DFT results

| compound | case | functional | remark | result |
|---|---|---|---|---|
| amorphous In-Zn oxide (In:Zn = 2:1) | O atom (bonded to 3 In and 1 Zn; 3.06 Å from the defect) at interstitial H (charge -1; as a hydroxyl; nearest metals Zn at 2.2 Å, In at 2.3 Å, In at 2.4 Å, In at 2.6 Å and Zn at 2.7 Å) | r²SCAN | such values missed their lab check; a learned potential made the glass; it may ionize in a larger cell; metals trap two of the electrons, and in HSE06 such forms are almost never as stable as charge +1; includes a lasting rearrangement of the glass; the sign means little, as η is near 1 | quadrupole coupling C_Q of ¹⁷O 1.84 MHz; field-gradient asymmetry η 0.96 |
| adsorbate-free Mo(110) | band of the rock of CH3 bonded to two Mo and Pt (2 modes per cell) at the reacting site after the step Pt(MeCp)Me3 → Pt(MeCp)Me2* + Me*, 1.1 nm² cell | GGA-PBEsol | not checked against measurements; other bonds also changed, which the equation doesn't show; the product may have lower forms | infrared intensity (per cell, field normal to the surface) 0.2 km/mol |
| SiO2 layer on the 4H-SiC(11-20) surface | Si atom (bonded to 2 O at 1.64 to 1.66 Å, 1 C at 1.97 Å and 1 Si at 2.52 Å; 1.3 Å from the defect's centre; 0.8 Å into the amorphous SiO2 from the interface) at an O vacancy with added H (charge -1; 0.8 Å into the amorphous SiO2 from the interface) in a stack | r²SCAN ΔSCF on HSE06 geometries | atoms' shifts narrowly missed their lab check; one small model of the interface; its carriers may lie in a trap of the stack's own; the passivant doesn't stay bonded at the defect; the frozen core made Si's shifts 12% too large in test molecules; includes this model's interface dipole | core-level Si 2p binding-energy shift (relative to the mean line inside the 4H-SiC without the defect) 0.23 eV |
| NbH3Cp2 adsorbed on Si-terminated NbSi2(10-12) precovered with 4.9 I per nm² | 2.05 nm² cell | rev-vdW-DF2 | this method missed its lab check on clean surfaces; the surface itself rearranges; the clean surface was searched harder than the layer | change in adsorption energy from the clean surface (positive if weaker) 0.40 eV |